First-principles data

| compound | system | theory | remark | μ_Ce in the PAW sphere at defect charge state q = -2 [μB] |
|---|---|---|---|---|
| α-Si$_3$N$_4$ | Ce$_\text{Si}$, on the 6c site with 4 N neighbours at a mean 1.74 Å | r2SCAN meta-GGA | the spin is unsure | 1.39 |